tetragonal V₃Cr₅ (P4/mmm), (110)-oriented surface, 6.1 Å thin film by PBEsol => E_vac − EF 4.91 eV
Sc2PtSn (P21/m), (010) surface, 8.8 Å film by MGGAC => E_vac − EF 3.87 eV
1T-CoSe₂, 2D sheet, 1 layer thick by TM => E_vac − EF 5.49 eV
tetragonal Ti₄VGa₅ (P4/mmm), (110)-oriented surface, 7.7 Å thin film by HSE06 => E_vac − EF 4.15 eV
AuCu8 (I4/mmm), (100) surface, 11.6 Å film by r2SCAN+SOC => E_vac − EF 4.34 eV
CaAu₃Zn₃, (0001) surface slab, ~10 Å thick, indexed on the ordered crystal's axes, outermost Ca replaced by Sr by HSE03 => E_vac − EF 2.83 eV
tetragonal Zr₅TiZn₄ (P4/mmm), (110)-oriented surface, 6.9 Å thin film by optB88-vdW => E_vac − EF 4.19 eV
hexagonal TaCo₆Si₆ (P6/mmm), (101̄1)-oriented surface, 10.9 Å thin film by HISS => E_vac − EF 5.16 eV
Ge3Si2C (P3m1), (11-20) surface, 7.4 Å film by r²SCAN => E_vac − EF 4.73 eV
BaAuSn3 (I4mm), (100) surface, 10.0 Å film by mBEEF => E_vac − EF 3.87 eV
tetragonal PuMn₂Si₂ (I4/mmm), (100)-oriented surface, 7.6 Å thin film by PBEsol => E_vac − EF 3.93 eV
hexagonal LaCuIn (P6̄2m), (101̄0)-oriented surface, 6.4 Å thin film by r2SCAN+SOC => E_vac − EF 2.66 eV
hexagonal HfRhAs (P6̄2m), (101̄0)-oriented surface, 5.7 Å thin film by HSE06 => E_vac − EF 3.78 eV
L12 Au₃Cu, (311)-oriented surface, 3.6 Å thin film by HSE06 => E_vac − EF 4.67 eV
orthorhombic Cu₂AsSe₂S (Cmc2₁), (010)-oriented surface, 3.7 Å thin film by HSE12 => E_vac − EF 6.02 eV
La2Pd2Sn, (100) film, about 12 Å thick (on the ordered crystal's own axes), with Y for the outermost La by PBEsol => E_vac − EF 3.26 eV
tetragonal MgMo₄Ir₅ (P4/mmm), (110)-oriented surface, 3.9 Å thin film by HSE03 => E_vac − EF 4.57 eV
LaIrGe (P213), (001) surface, 6.5 Å film by HSEsol+SOC => E_vac − EF 3.55 eV
orthorhombic SrZn₂Al₅ (Immm), (100)-oriented surface, 10.4 Å thin film by r2SCAN+D4 => E_vac − EF 3.78 eV
CaZnGa₃, (100) surface slab, ~8 Å thick, outermost Ca replaced by Mg by HSE06 (remark: doubtful) => E_vac − EF 4.22 eV
tetragonal ZrTiPdIn (P4mm), (110)-oriented surface, 6.4 Å thin film by rev-vdW-DF2 => E_vac − EF 4.24 eV
tetragonal PtPd₂Al (I4/mcm), (101)-oriented surface, 6.7 Å thin film by LDA => E_vac − EF 5.25 eV
trigonal Ni₂AgIn₂ (P3̄m1), (101̄0)-oriented surface, 11.2 Å thin film by r2SCAN+rVV10 => E_vac − EF 4.38 eV
orthorhombic Ca₂Ni (Pnma), (010)-oriented surface, 7.9 Å thin film by HSE06 => E_vac − EF 2.75 eV